Calculated properties

| Compound | Space group | Functional | Remark | Energy of mixing from GeSiO4 and TiSiO4 in the C2221 structure [meV/atom] |
|---|---|---|---|---|
| TiGeSi₂O₈ | C2, No. 5 | PBEsol+U | doubtful: the cell and its end members may not have kept one structure | -0.296 |